Task: estimate the r²SCAN+SOC result for Ta_Hf^× (site 1 of 3) in Hf5TaRu6 [Immm, No. 71] (24-atom cell, μi = μi(pure element)) (remark: doubtful: it includes the strain energy of another functional's geometry).
Answer: formation energy 1.1 eV

Q: What does r²SCAN give for V_Co^× in CoAgCu6 [P4/mmm, No. 123] (32-atom cell, μi = μi(pure element))?
A: The formation energy is 1.0 eV.

Q: What does r²SCAN give for a neutral N interstitial in La2Cr2C3 [C2/m] (28-atom cell, from the pure elements)?
A: The formation energy is -1.0 eV.

Task: estimate the PBEsol result for V_Cu^× (site 2 of 2) in Cu3Si [Pmmn, No. 59] (Si-rich case, periodic cell with 32 atoms).
Answer: formation energy 0.6 eV